First-principles data

Bi$_3$TeS$_3$ [Cm] was studied in DFT (LDA), where its electronic DOS in a window of about ±0.4 eV centered on the Fermi energy equals 0.313 states/eV per atom.

A neutral missing rhodium atom (14-fold site) in Y$_2$Rh$_5$P$_2$ [P4/mmm] (cell size N$_{atoms}$ = 36) was studied in MS-B86bl, where its electronic DOS in a window of about ±0.4 eV centered on the Fermi energy equals 0.407 states/eV per atom.

AgRh$_3$Ni$_3$Pt$_2$ [Cm] was studied in vdW-DF-cx, where its electronic DOS in a window of about ±0.4 eV centered on the Fermi energy equals 1.597 states/eV per atom, its degree of spin polarisation around E$_F$ equals -17.31 % and its max. atomic spin moment m$_s$ equals 0.639 μ_B.

Within DFT-HSE06, a silver-on-iridium substitution (site 1 of 3) in La$_2$Ir$_4$RhGe$_3$ [C222] (on 1 of 12 sublattice sites) is found to have an electronic DOS in a window of about ±0.4 eV centered on the Fermi energy of 0.459 states/eV per atom.

Within HSEsol, a bismuth-on-lead substitution in Pb$_2$CdS$_2$Se [I4/mmm] (on 1 of 10 sublattice sites) is found to have an electronic DOS in a window of about ±0.4 eV centered on the Fermi energy of 0.154 states/eV per atom.

A neutral arsenic-on-bismuth antisite defect in Ti$_6$Bi$_2$As [P31m] (cell size N$_{atoms}$ = 27) was studied in DFT-r2SCAN, where its electronic DOS in a window of about ±0.4 eV centered on the Fermi energy equals 0.876 states/eV per atom.

A neutral hydrogen interstitial defect in WC-type ZrSe [P$\bar{6}$m2] (cell size N$_{atoms}$ = 54) was studied in HSE12s, where its electronic DOS in a window of about ±0.4 eV centered on the Fermi energy equals 0.160 states/eV per atom.

A neutral missing silicon atom in CaRhSiN [P4/nmm] (cell size N$_{atoms}$ = 32) was studied in HISS, where its electronic DOS in a window of about ±0.4 eV centered on the Fermi energy equals 0.080 states/eV per atom.

Within DFT-PBEsol, a neutral nitrogen interstitial defect in CaPdIn$_5$ [P4/mmm] (cell size N$_{atoms}$ = 28) is found to have an electronic DOS in a window of about ±0.4 eV centered on the Fermi energy of 0.372 states/eV per atom.

Ra$_2$CuPoO$_6$ [Fm$\bar{3}$m] was studied in r²SCAN+rVV10, where its electronic DOS in a window of about ±0.4 eV centered on the Fermi energy equals 0.293 states/eV per atom.

A nitrogen-on-carbon substitution in YCoC [P4$_2$/mmc] (on 1 of 8 sublattice sites) was studied in DFT-r2SCAN, where its electronic DOS in a window of about ±0.4 eV centered on the Fermi energy equals 0.453 states/eV per atom, its degree of spin polarisation around E$_F$ equals -22.97 % and its max. atomic spin moment m$_s$ equals 1.637 μ_B.

Experiment gives Fe3Al (D03, Fm-3m) a Young's modulus of 141 GPa (298 K). L12 triiron aluminide was studied in DFT-r2SCAN, where its electronic DOS in a window of about ±0.4 eV centered on the Fermi energy equals 0.449 states/eV per atom, its degree of spin polarisation around E$_F$ equals -46.02 %, its Voigt–Reuss–Hill shear modulus equals 45.95 GPa, its Young's modulus E in the Hill approximation equals 126.4 GPa, its elastic stiffness constant C$_{11}$ equals 173.6 GPa and its elastic stiffness constant C$_{12}$ equals 167.6 GPa.

A bromine-on-selenium substitution in Nb$_5$Se$_4$ [I4/m] (on 1 of 12 sublattice sites) was studied in HISS (remark: doubtful: the cell isn't fully relaxed), where its electronic DOS in a window of about ±0.4 eV centered on the Fermi energy equals 0.384 states/eV per atom.

Within DFT-r2SCAN, La$_2$IrRhP$_2$O$_2$ [P$\bar{4}$m2] is found to have an electronic DOS in a window of about ±0.4 eV centered on the Fermi energy of 0.425 states/eV per atom.

Within mBEEF, a magnesium-on-titanium substitution in NiAs-type titanium monosulfide (on 1 of 18 sublattice sites) is found to have an electronic DOS in a window of about ±0.4 eV centered on the Fermi energy of 0.643 states/eV per atom.

Within DFT-r2SCAN, a cadmium-on-gold substitution (next to 7 Al) in CoAu$_3$Al$_6$ [P3m1] (on 1 of 12 sublattice sites) is found to have an electronic DOS in a window of about ±0.4 eV centered on the Fermi energy of 0.236 states/eV per atom.